Simulation summary

scalar-relativistic r2SCAN predicts that the Na–Tl pair (neutral atoms, isolated) (lowest electronic state found, the interaction energy over the bare nuclei's repulsion) (remark: not checked against measurements; lacks spin-orbit coupling, which matters here) has a screening function (2.6 Å apart) of -6.02e-05 and a screening function (2.8 Å apart) of -0.000106.
scalar-relativistic r2SCAN predicts that an isolated pair of neutral Na and Zn atoms (lowest electronic state found, the interaction energy over the bare nuclei's repulsion) (remark: not checked against measurements) has a screening function (0.15 Å apart) of 0.348, a screening function (0.2 Å apart) of 0.266, a screening function (0.25 Å apart) of 0.213, a screening function (0.3 Å apart) of 0.168, a screening function (0.35 Å apart) of 0.132 and a screening function (0.4 Å apart) of 0.105.
scalar-relativistic r2SCAN predicts that the Pd–Cd pair (neutral atoms, isolated) (lowest electronic state found, the interaction energy over the bare nuclei's repulsion) (remark: not checked against measurements) has a screening function (0.8 Å apart) of 0.0152, a screening function (0.9 Å apart) of 0.0106, a screening function (1 Å apart) of 0.00758, a screening function (1.1 Å apart) of 0.00544, a screening function (1.2 Å apart) of 0.00389 and a screening function (1.3 Å apart) of 0.00275.
scalar-relativistic r2SCAN predicts that an isolated pair of neutral Fe and Pd atoms (lowest electronic state found, the interaction energy over the bare nuclei's repulsion) (remark: not checked against measurements) has a screening function (0.3 Å apart) of 0.134, a screening function (0.35 Å apart) of 0.105, a screening function (0.4 Å apart) of 0.0836, a screening function (0.45 Å apart) of 0.0673, a screening function (0.5 Å apart) of 0.0551 and a screening function (0.6 Å apart) of 0.0354.
scalar-relativistic r2SCAN predicts that the Mg–Se pair (neutral atoms, isolated) (lowest electronic state found, the interaction energy over the bare nuclei's repulsion) (remark: not checked against measurements) has a screening function (0.5 Å apart) of 0.0707, a screening function (0.6 Å apart) of 0.0496, a screening function (0.7 Å apart) of 0.0337, a screening function (0.8 Å apart) of 0.0229, a screening function (0.9 Å apart) of 0.0160 and a screening function (1 Å apart) of 0.0115.
scalar-relativistic r2SCAN gives an isolated pair of neutral O and Rb atoms (lowest electronic state found, the interaction energy over the bare nuclei's repulsion) (remark: not checked against measurements) a screening function (1.6 Å apart) of 0.000121, a screening function (1.8 Å apart) of -0.000766 and a screening function (2 Å apart) of -0.00130.
scalar-relativistic r2SCAN predicts that the Sr–I pair (neutral atoms, isolated) (lowest electronic state found, the interaction energy over the bare nuclei's repulsion) (remark: not checked against measurements) has a screening function (0.8 Å apart) of 0.0169, a screening function (0.9 Å apart) of 0.0121, a screening function (1 Å apart) of 0.00898, a screening function (1.1 Å apart) of 0.00681, a screening function (1.2 Å apart) of 0.00518 and a screening function (1.3 Å apart) of 0.00394.
scalar-relativistic r2SCAN predicts that the H–Rh pair (neutral atoms, isolated) (lowest electronic state found, the interaction energy over the bare nuclei's repulsion) (remark: not checked against measurements) has a screening function (0.6 Å apart) of 0.0526, a screening function (0.7 Å apart) of 0.0333, a screening function (0.8 Å apart) of 0.0204, a screening function (0.9 Å apart) of 0.0115, a screening function (1 Å apart) of 0.00515 and a screening function (1.1 Å apart) of 0.000657.
scalar-relativistic r2SCAN gives the Sr–Y pair (neutral atoms, isolated) (lowest electronic state found, the interaction energy over the bare nuclei's repulsion) (remark: not checked against measurements) a screening function (1.3 Å apart) of 0.00399, a screening function (1.4 Å apart) of 0.00298, a screening function (1.5 Å apart) of 0.00221, a screening function (1.6 Å apart) of 0.00163, a screening function (1.8 Å apart) of 0.000879 and a screening function (2 Å apart) of 0.000470.
scalar-relativistic r2SCAN predicts that the Co–Hf pair (neutral atoms, isolated) (lowest electronic state found, the interaction energy over the bare nuclei's repulsion) (remark: not checked against measurements) has a screening function (0.3 Å apart) of 0.114, a screening function (0.35 Å apart) of 0.0877, a screening function (0.4 Å apart) of 0.0675, a screening function (0.45 Å apart) of 0.0526, a screening function (0.5 Å apart) of 0.0417 and a screening function (0.6 Å apart) of 0.0268.
scalar-relativistic r2SCAN gives the Cl–As pair (neutral atoms, isolated) (lowest electronic state found, the interaction energy over the bare nuclei's repulsion) (remark: not checked against measurements) a screening function (1.8 Å apart) of -0.000365 and a screening function (2 Å apart) of -0.000770.
scalar-relativistic r2SCAN gives an isolated pair of neutral He and Nb atoms (lowest electronic state found, the interaction energy over the bare nuclei's repulsion) (remark: not checked against measurements) a screening function (0.7 Å apart) of 0.0444, a screening function (0.8 Å apart) of 0.0322, a screening function (0.9 Å apart) of 0.0235, a screening function (1 Å apart) of 0.0169, a screening function (1.1 Å apart) of 0.0119 and a screening function (1.2 Å apart) of 0.00821.
scalar-relativistic r2SCAN predicts that the Be–Y pair (neutral atoms, isolated) (lowest electronic state found, the interaction energy over the bare nuclei's repulsion) (remark: not checked against measurements) has a screening function (1.4 Å apart) of 0.00487, a screening function (1.5 Å apart) of 0.00371, a screening function (1.6 Å apart) of 0.00283, a screening function (1.8 Å apart) of 0.00156, a screening function (2 Å apart) of 0.000383 and a screening function (2.2 Å apart) of -0.000434.
scalar-relativistic r2SCAN gives the O–F pair (neutral atoms, isolated) (lowest electronic state found, the interaction energy over the bare nuclei's repulsion) (remark: not checked against measurements) a screening function (0.07 Å apart) of 0.635, a screening function (0.1 Å apart) of 0.540, a screening function (0.125 Å apart) of 0.473, a screening function (0.15 Å apart) of 0.417, a screening function (0.2 Å apart) of 0.331 and a screening function (0.25 Å apart) of 0.272.
scalar-relativistic r2SCAN gives an isolated pair of neutral As and Cs atoms (lowest electronic state found, the interaction energy over the bare nuclei's repulsion) (remark: not checked against measurements) a screening function (0.7 Å apart) of 0.0236, a screening function (0.8 Å apart) of 0.0164, a screening function (0.9 Å apart) of 0.0115, a screening function (1 Å apart) of 0.00830, a screening function (1.1 Å apart) of 0.00613 and a screening function (1.2 Å apart) of 0.00457.
scalar-relativistic r2SCAN gives the B–Ir pair (neutral atoms, isolated) (lowest electronic state found, the interaction energy over the bare nuclei's repulsion) (remark: not checked against measurements) a screening function (0.5 Å apart) of 0.0539 and a screening function (0.6 Å apart) of 0.0361.